Calculations on platinum (I4/mmm) with rSCAN yield an electronic DOS in a window of about ±0.2 eV centered on the Fermi energy of 1.078 states/eV per atom and a ⟨v_F⟩ of 6.852 10⁵ m/s.

With optB88-vdW, we obtain for MgNi₂Sb (Fm-3m) an electronic DOS in a window of about ±0.2 eV centered on the Fermi energy of 0.446 states/eV per atom and a ⟨v_F⟩ of 5.923 10⁵ m/s.

Calculations on InGaNAs (Pm) with HSE06 yield an electronic DOS in a window of about ±0.2 eV centered on the Fermi energy of 0.098 states/eV per atom.

With LDA, we obtain for W₂NiAl₃ (R-3m) (cell parameters taken from Ta₂NiAl₃) an electronic DOS in a window of about ±0.2 eV centered on the Fermi energy of 0.436 states/eV per atom.

Calculations on Zr3PtAl3Si2 (P-62m) with vdW-DF3-opt1 yield an electronic DOS in a window of about ±0.2 eV centered on the Fermi energy of 0.848 states/eV per atom.

Calculations on Ir7Cd (Fm-3m) with SOGGA (remark: doubtful) yield an electronic DOS in a window of about ±0.2 eV centered on the Fermi energy of 0.800 states/eV per atom.

With LDA, we obtain for Ti₄CoCu₃ (P4mm) an electronic DOS in a window of about ±0.2 eV centered on the Fermi energy of 0.803 states/eV per atom.

Calculations on Hf₃AgGa₂ (P4/mmm) with r2SCAN yield an electronic DOS in a window of about ±0.2 eV centered on the Fermi energy of 0.670 states/eV per atom.

With mBEEF, we obtain for PdNi2InSb (P3m1) (at 10 GPa) an electronic DOS in a window of about ±0.2 eV centered on the Fermi energy of 0.451 states/eV per atom.

With PBEsol, we obtain for V₃B₂ (P4/mbm) an electronic DOS in a window of about ±0.2 eV centered on the Fermi energy of 0.363 states/eV per atom.

Calculations on epsilon-Ti2N (P42/mnm) with SCAN yield an electronic DOS in a window of about ±0.2 eV centered on the Fermi energy of 0.461 states/eV per atom.

Calculations on TiRhPdCu (Pmmm) (cell parameters taken from ZrRhPdCu) with r2SCAN yield an electronic DOS in a window of about ±0.2 eV centered on the Fermi energy of 0.316 states/eV per atom, a ⟨v_F⟩ of 2.985 10⁵ m/s, a direction-averaged ω_p of 2.552 eV and a ρ × λ (directional average) of 35.00 10⁻¹⁶ Ω m².

Calculations on YAu2Zn3 (P6/mmm) with LDA yield an electronic DOS in a window of about ±0.2 eV centered on the Fermi energy of 0.409 states/eV per atom.

Calculations on CaLaSi₂ (Cmcm) (cell parameters taken from BaLaSi₂) with LDA yield an electronic DOS in a window of about ±0.2 eV centered on the Fermi energy of 0.628 states/eV per atom.

With optPBE-vdW, we obtain for LaIrCo₂ (C2/m) an electronic DOS in a window of about ±0.2 eV centered on the Fermi energy of 1.112 states/eV per atom, a ⟨v_F⟩ of 2.098 10⁵ m/s, a spin polarisation near the Fermi level of -66.15 % and a maximum local spin moment of 0.890 μB.

With WC, we obtain for LuLaC2 (R-3m) (on the lattice of LuLaO2) an electronic DOS in a window of about ±0.2 eV centered on the Fermi energy of 1.216 states/eV per atom.

With optB88-vdW, we obtain for TiAgCuSn (F-43m) (cell parameters taken from TiRhCuSn) (remark: doubtful) an electronic DOS in a window of about ±0.2 eV centered on the Fermi energy of 0.857 states/eV per atom, a ⟨v_F⟩ of 2.515 10⁵ m/s and a maximum local spin moment of 0.000 μB.

With PBEsol, we obtain for NbW7 (P4/mmm) (remark: doubtful) an electronic DOS in a window of about ±0.2 eV centered on the Fermi energy of 0.371 states/eV per atom.

Calculations on V₂In₂N (R-3m) with HSE06 yield an electronic DOS in a window of about ±0.2 eV centered on the Fermi energy of 0.327 states/eV per atom.

Calculations on titanium aluminide (Cm) with AM05 yield an electronic DOS in a window of about ±0.2 eV centered on the Fermi energy of 0.546 states/eV per atom.

Calculations on Ta₂Ti₂CN (Imm2) with BEEF-vdW yield an electronic DOS in a window of about ±0.2 eV centered on the Fermi energy of 0.514 states/eV per atom.

With r2SCAN+SOC, we obtain for Mo2AuC (P63/mmc) an electronic DOS in a window of about ±0.2 eV centered on the Fermi energy of 0.601 states/eV per atom.

With HSE06, we obtain for Pd₂AuIn₄ (C2/m) (shear strain of +4.5% between the [010] and [001] directions) an electronic DOS in a window of about ±0.2 eV centered on the Fermi energy of 0.346 states/eV per atom, a strain energy of 5.207 meV per atom and a shear stress component of 1.548 GPa.

With PBEsol, we obtain for ZrWN (Imma) (cell parameters taken from TiWN) an electronic DOS in a window of about ±0.2 eV centered on the Fermi energy of 0.373 states/eV per atom, a direction-averaged ω_p of 4.824 eV and a ρ × λ (directional average) of 12.10 10⁻¹⁶ Ω m².